Calculated properties

CdO2Sn (P4mm, #99) by LDA => mean atomic volume 16.2 A^3/atom
alpha-MnTe (P63/mmc), -3% biaxial strain in the (0001) plane by PBE (remark: doubtful) => a-axis length 3.995 Å, c lattice constant 6.658 Å, mean distance to the closest neighbouring atom 2.844 Å, smallest first-neighbour distance of tellurium 2.844 Å, longest Te–X distance (X = first-shell neighbor) 2.844 Å [measured: unstrained MnTe (NiAs type, P63/mmc): a = 4.12, c = 6.69 Å]